Calculated properties

Formula	Symmetry	Functional	Volume per atom [Å³/atom]
AgIn	Pnma	DFT-r2SCAN	20.8
GaOsO4	I41md	DFT-r2SCAN	10.4